As measured, unstrained Al2O3 (α, R-3c) has a band gap of 8.8 eV (direct).
Q: What does HSE06 give for Al₂O₃ (R3m) (in the unit cell of Ga₂O₃)?
A: The calculated band gap is 4.86 eV.

Task: estimate the TM result for Al₂YScN₄ (P2/m).
Answer: heat of formation -1.44 eV per atom

Task: estimate the r2SCAN result for WNbSiC₃ (P3m1) (+0.8% isotropic strain within the (101̄0) plane).
Answer: density of states within about 0.2 eV of the Fermi energy 0.408 states/eV per atom, total energy per atom referenced to zero strain 2.222 meV per atom and average of the two in-plane principal stresses (tension taken as positive) 3.574 GPa

Task: estimate the PBEsol result for RuMo₂Ti (Immm) (in the unit cell of TiV₂Ru).
Answer: density of states within about 0.2 eV of the Fermi energy 0.609 states/eV per atom, mean carrier speed at the Fermi energy 6.085 10⁵ m/s, polarization-averaged intraband plasma energy 7.084 eV and mean ρ_0 × λ over crystal directions 6.844 10⁻¹⁶ Ω m²

Q: What does r2SCAN give for ScBaF₅ (P4/mmm) (in the unit cell of BaYF₅)?
A: The mean distance to the closest neighbouring atom is 2.391 Å and the average nearest-neighbor distance at the 8-coordinate Sc site is 2.256 Å.

Task: estimate the HSE06 result for Zr₂N₂Te (P6₃/mmc) (+2% isotropic strain within the (0001) plane).
Answer: density of states within about 0.2 eV of the Fermi energy 0.029 states/eV per atom, total energy per atom referenced to zero strain 11.53 meV per atom and average of the two in-plane principal stresses (tension taken as positive) 5.386 GPa

Task: estimate the SOGGA result for Cu3GeS4 (I-42m).
Answer: heat of formation -0.36 eV per atom

Experiment gives CaO (Fm-3m) a refractive index of 1.837 (cubic, 293 K).
Task: estimate the HSE06+BSE result for CaO.
Answer: BSE refractive index at 589 nm 2.059

Task: estimate the r2SCAN result for Mg2Ge2P3N (C2).
Answer: CBM effective mass 0.25 m₀

Q: What does r2SCAN give for ordered Ba₂BO₃Br₀.₅Cl₀.₅ (P3m1)?
A: The CBM effective mass is 0.55 m₀.

Task: estimate the HSE06 result for Rh₃TiY₂ (P4/mmm).
Answer: density of states within about 0.2 eV of the Fermi energy 0.494 states/eV per atom

Q: What does HSE06 give for AuAg₂LiNa₂C₆ (C2)?
A: The B_0 is 34 GPa.

Task: estimate the LDA result for BiSb (R3m) (remark: doubtful: it includes the strain energy of another functional's geometry).
Answer: ΔE_mix vs. R3̄m Bi and R3̄m Sb -2.895 meV per atom

Task: estimate the r2SCAN result for ordered YP₀.₇₅Sb₀.₂₅ (Cmmm) (in the unit cell of Y₄As₃Sb) (remark: without LO-TO splitting).
Answer: ω_max(Γ) 276 cm-1

Q: What does SOGGA give for WVP₂ (P3̄m1)?
A: The mean atomic volume is 13.4 Å³ per atom.

Task: estimate the ωB97X result for ordered Mg₀.₅Zn₀.₅Se (R3̄m) (-1.2% isotropic strain within the (101̄0) plane).
Answer: calculated band gap 5.48 eV